First-principles data

crystal & space group & case & theory & remark & result \\
\hline
polar orthorhombic HfO$_{2}$ (space group 29) with cation-site Mg at 3.12% and compensating O vacancies on 1.56% of the O sublattice & - & film orientation (001), -1% biaxial strain, Hf$_{31}$MgO$_{63}$ simulation cell, one quasi-random structure & PBEsol & not checked against measurements & mean static relative permittivity at constant strain 21.2; out-of-plane static dielectric constant at fixed strain 22.1; mean optical dielectric constant 5.06; clamped static relative permittivity along a (long axis) 18.9; b-axis static k value at fixed strain 22.7; polar-axis (c) static dielectric constant, strain-clamped 22.1 \\
gas-phase reaction SbH2(iBu) → SbH2 + iBu & - & - & r2SCAN-D4//PBE0-D3(BJ) & - & ΔH$_{diss}$(298 K) of the bond 205.1 kJ/mol \\
formation of Al(CH$_{3}$CH(CH$_{2}$)CH$_{3}$)2I* and ScI$_{2}$* from Al(CH$_{3}$CH(CH$_{2}$)CH$_{3}$)2* and ScI$_{3}$* on the Al/Sc termination of Al$_{3}$Sc(111) & - & - & harmonic transition-state theory on rev-vdW-DF2 & this method missed its lab check on barriers; close to its periodic image, so may depend on the cell's size & log10 of the site-normalized forward rate constant in s⁻¹ at unit coverages, 200 °C -2.2; log10 of the site-normalized forward rate constant in s⁻¹ at unit coverages, 300 °C 0.4; log10 of the site-normalized forward rate constant in s⁻¹ at unit coverages, 400 °C 2.2 \\
CH$_{3}$N(CH$_{3}$)CH$_{2}$C(CH$_{3}$)O/NiSi$_{2}$(111) (Si-terminated) & - & - & optB88-vdW//rev-vdW-DF2 & the same calculation in rev-vdW-DF2 missed its lab check & E$_{ads}$ (negative if bound) -2.01 eV; formation energy relative to CH$_{4}$(g), H$_{2}$O(g), NH$_{3}$(g) and H$_{2}$(g) 3.34 eV \\
Ru surface vacancy on Os$_{2}$Al$_{3}$-structured Ru$_{2}$Al$_{3}$(112) with mixed Al–Ru termination & - & ideal bulk truncation, energetically most favorable termination & PBEsol & the same calculation in r2SCAN missed its lab check on pure metals' adatoms; this ideal face wouldn't be stable in equilibrium; uses lower magnetic states in which it wasn't relaxed & hopping barrier along [-110] 2.14 eV \\
the reaction SiClCH3* → CH3* + SiCl* on Ru/Si-terminated CsCl-type RuSi(110) & - & - & harmonic transition-state theory on optB88-vdW//rev-vdW-DF2 & the same calculation in rev-vdW-DF2 missed its lab check on barriers & base-10 logarithm of the forward reaction rate constant in s⁻¹ at 200 °C 0.3; base-10 logarithm of the forward reaction rate constant in s⁻¹ at 300 °C 2.5; base-10 logarithm of the forward reaction rate constant in s⁻¹ at 400 °C 4.0; log10 of the site-normalized backward rate constant in s⁻¹ at unit coverages, 300 °C 8.9 \\
splitting of SiH$_{2}$CH$_{3}$* into CH$_{3}$* and SiH$_{2}$* on the tetragonal MoSi$_{2}$(112) surface with silicon as the outermost layer & - & - & rev-vdW-DF2 & this method missed its lab check; only an estimate, as no saddle converged & activation barrier relative to the adsorbed reactant 0.89 eV \\
bulk ScF3 & Pm-3m & etch reaction ScF3(s) + 3 H(Me2amd)(g) → Sc(Me2amd)3(g) + 3 HF(g) (Me2amd = N,N'-dimethylacetamidinate) & HSE06-D3(BJ)//r2SCAN+rVV10 & only r2SCAN+rVV10 has a lab check's verdict & energy of the overall reaction per atom removed 4.57 eV \\
product complex of the vapor-phase ligand redistribution VCl$_{4}$ + Al(CH$_{3}$)$_{3}$ → V(CH$_{3}$)Cl$_{3}$ + Al(CH$_{3}$)$_{2}$Cl & - & total electron spin 1/2 & ωB97X-D3(BJ) & - & entropy minus the summed entropies of the isolated reactants, all at 1 bar and 298 K -165.9 J/(mol K); additional inter-reactant Cl–Al bond distance 2.30 Å; Cl-Al MBO (additional reactant–reactant bond) 0.57; overall charge on the first reactant's atoms by Hirshfeld (stockholder) partitioning -0.08 e; sum of atomic spin populations over the first reactant 1.08 \\
amorphous In-Ge oxide (In:Ge = 5:1) & - & - & HSE06 & a learned potential made the glass; not checked against measurements & In weight in the lowest unoccupied state 43 %; Ge weight in the lowest unoccupied state 4 %; O weight in the lowest unoccupied state 53 % \\
amorphous multicomponent oxide with In, Ga and Zn cations in a mole ratio of 4:1:1 & - & O atom (bonded to 2 In and 2 Zn; 2.89 Å from the defect) at interstitial H (charge +1; as a hydroxyl; nearest metals Zn at 2.2 Å, Zn at 2.3 Å, In at 2.7 Å, In at 2.7 Å and In at 2.8 Å) & r2SCAN & not checked against measurements; a learned potential made the glass; includes a lasting rearrangement of the glass; without the cell's charged background, about 0.2 eV higher per unit of positive charge; with the core hole its sign may differ & O 1s XPS binding energy shift (initial-state approximation) referenced to the mean of all O sites in the defect-free film -0.25 eV; initial-state oxygen 1s core-electron binding energy minus that of the same atom without the defect -0.23 eV \\
InGaZnO$_{4}$ in a low-density amorphous state at 5.24 g/cm³ & - & Ga atom (bonded to 5 O; 3.06 Å from the defect) at interstitial H (charge +1; as a hydroxyl; nearest metals In at 2.6 Å, In at 2.6 Å, In at 2.9 Å, Ga at 3.1 Å and In at 3.1 Å) & r2SCAN & not checked against measurements; a learned potential made the glass; without the cell's charged background, about 0.2 eV higher per unit of positive charge; with the core hole its sign may differ & Ga 1s XPS binding energy shift (initial-state approximation) referenced to the mean of all Ga sites in the defect-free film -0.30 eV; initial-state gallium 1s core-electron binding energy minus that of the same atom without the defect 0.07 eV \\
β-Si3N4 & P63/m & Hg on Si's site, net spin 2 μB at charge 0 and 1 μB at charge -1 & DD-r2SCAN + one-dimensional multiphonon theory with HSE06 coupling & from an extrapolated curve; near or past the s-wave limit, so it only shows fast capture; depends on where the coupling is taken; such values missed their lab check badly, and real capture can be far faster & hole-capture cross section of the -1 charge state at 300 K, direct multiphonon process 9.1e-15 cm² \\
hydroxylated m-HfO$_{2}$(-111) slab with 2.3 singly coordinated and 2.3 bridge-bonded OH groups per nm² of surface & - & Si atom (bonded to O and 3 C) of intact adsorbed SiMe3(OEt), at a coverage of 0.76/nm² & r2SCAN on r2SCAN+rVV10 geometries & - & Si Bader charge (ground state) 2.88 e; QTAIM charge of Si in the presence of the core hole, including the hole's charge 2.11 e; ΔN$_{Bader}$ of the adsorbate (core-hole state minus ground state, overestimates charge transfer) 0.11 \\
polar orthorhombic ZrO$_{2}$ (space group 29) with cation-site Mg at 3.12% and compensating O vacancies on 1.56% of the O sublattice & - & film orientation (111), -3% biaxial strain, Zr$_{31}$MgO$_{63}$ simulation cell, one quasi-random structure & PBEsol & not checked against measurements & a lattice parameter 5.182 Å; b-axis lattice constant 5.009 Å; lattice parameter c 5.036 Å \\
atomic N adsorbed on Al-terminated θ-CuAl2(001) & - & - & r2SCAN+rVV10//rev-vdW-DF2 & the same calculation in rev-vdW-DF2 missed its lab check & ΔE$_{f}$ [NH$_{3}$(g)/H$_{2}$(g) reference] -0.62 eV \\